DFT results

- splitting of CH3NH2* into co-products CH3* and NH2* on the (111) face of rhodium: RPBE//rev-vdW-DF2 reaction barrier measured from the adsorbed reactant 2.19 eV, transition-state level on the energy profile, with the gas-phase reactant as zero 1.60 eV
- gas-phase reaction Ti(NiPr2)4 → TiH(NiPr2)3 + iPrN=CMe2: ωB97M-V//PBE0-D3(BJ) (remark: not checked against measurements) enthalpy change of the reaction at 298 K 112.2 kJ/mol, G(products) − G(reactants) at 298 K and 1 bar 35 kJ/mol, G(products) − G(reactants) at 500 K and 1 bar -15 kJ/mol, G(products) − G(reactants) at 700 K and 1 bar -64 kJ/mol
- gaseous MoClBr4⁺, singlet, cation of: tetrabromochloromolybdenum: ωB97X-D3(BJ) (remark: a ground state's spin is unsure) d(Mo–Cl) 2.219 Å, shortest Mo–Br bond length (central atom to ligand) 2.277 Å, maximum Mo–Br distance (central atom to ligand) 2.357 Å, θ_min(Br–Mo–Br) 86 deg, widest Br–Mo–Br angle 139 deg, smallest ∠(Br–Mo–Cl) 86 deg
- the aqueous equilibrium [In(H2O)6]³⁺ + C2H4O7P2⁴⁻ ⇌ [In(C2H5O7P2)(OH)(H2O)3]⁻ + 2 H2O, ligand, in any protonation state: 1-hydroxyethane-1,1-diphosphonate: ωB97M-V/SMD//B3LYP-D4 with 12 explicit outer waters (remark: this method missed its lab check; the method's mean absolute error on like measurements is 1.8 log units) log10 of the stability constant at 25 °C 19.4, standard reaction free energy ΔG° at 25 °C -111.0 kJ/mol
- isolated neutral Cr–Cu diatomic system, lowest electronic state found, head-on collision, by centre-of-mass energy: scalar-relativistic PBE0 (remark: not checked against measurements) minimum internuclear distance at a collision energy of 1 eV 1.800 Å, minimum internuclear distance at a collision energy of 3 eV 1.664 Å, minimum internuclear distance at a collision energy of 10 eV 1.438 Å, minimum internuclear distance at a collision energy of 30 eV 1.199 Å, minimum internuclear distance at a collision energy of 100 eV 0.941 Å, minimum internuclear distance at a collision energy of 300 eV 0.720 Å
- single Ti_Si defect 0.4 Å beneath the Si-terminated NbSi2(10-12) surface: rev-vdW-DF2 Δz of Ti from the topmost clean-surface atoms (positive outward) -0.16 Å, Ti offset from the lattice site 0.27 Å, nearest Ti–Si separation 2.62 Å, nearest Ti–Nb separation 2.69 Å, Bader charge of the titanium atom 0.82 e, maximum relaxation distance of any host atom 0.37 Å
- corundum (Al2O3), N_O defect, charge +5, N relaxed off the site, like an interstitial beside a vacancy, no free-carrier scattering, averaged over directions: PBEsol (partly with r²SCAN force constants) + T-matrix and Boltzmann transport (remark: the same calculation in r2SCAN missed its lab check on dopants that give free carriers; the defect's scattering is probably a little low) defect concentration for a 10% reduction in lattice thermal conductivity at room temperature 1.5e+19 cm^-3, defect concentration for a 50% reduction in lattice thermal conductivity at room temperature 2.3e+20 cm^-3
- reaction IrH(PF3)4(g) + 1/2 N2H4(g) → Ir(s) + 4 PF3(g) + NH3(g): optB88-vdW//rev-vdW-DF2 (remark: this method missed its lab check, putting depositions too far uphill) ΔEel for the reaction 1.04 eV, ΔG_rxn (200 °C, each gas at 1 bar) -1.83 eV, ΔG_rxn (300 °C, each gas at 1 bar) -2.38 eV, ΔG_rxn (400 °C, each gas at 1 bar) -2.92 eV